Computed values

Calculations on one H2 molecule in non-crystalline TiSi2O6 (at rest in the lowest-energy site of one cell, centered 2.84 Å from the nearest atom of the pristine glass, shortest contact H–O 2.82 Å) with r²SCAN+rVV10 (remark: a learned potential made the glass; bonds of the glass change; counted from a lower form of the glass) yield a Bader charge of the molecule of 0.00 e, a bond length in the molecule of 0.746 Å, a largest displacement of an atom of the glass of 0.57 Å and a strain energy of the glass of 0.00 eV.
With r²SCAN+rVV10, we obtain for one HCl molecule in hydrogenated amorphous silicon-carbon alloy (a-SiC:H) with 42 at.% H (model composition Si40C44H60) (at rest in the lowest-energy site of one cell, centered 1.76 Å from the nearest atom of the pristine glass, shortest H–H contact 1.44 Å) (remark: the glass is a bond-switching model; for the intact gas, which may also react with the glass) a Bader charge of the molecule of -0.05 e, a bond length in the molecule of 1.317 Å, a largest displacement of an atom of the glass of 0.93 Å and a strain energy of the glass of 0.29 eV.
Calculations on one HF molecule in SiO2 glass with six Si atoms per OH group (represented by Si36O75H6) (at rest in the lowest-energy site of one cell, centered 2.38 Å from the nearest atom of the pristine glass, shortest contact H–O 1.56 Å) with r²SCAN+rVV10 (remark: the glass is a bond-switching model) yield a Bader charge of the molecule of -0.04 e, a bond length in the molecule of 0.975 Å, a largest displacement of an atom of the glass of 1.02 Å and a strain energy of the glass of 0.12 eV.
Calculations on one CO molecule in borophosphosilicate glass with three B and two P to 14 Si (modelled as Si28B6P4O75) (at one cell's lowest site, centred 2.84 Å from the nearest atom of the undisturbed glass, closest contact O to O 2.89 Å, at rest) with r²SCAN+rVV10 (remark: the glass is a bond-switching model) yield a Bader charge of the molecule of 0.00 e, a bond length in the molecule of 1.136 Å, a largest displacement of an atom of the glass of 0.13 Å and a strain energy of the glass of 0.02 eV.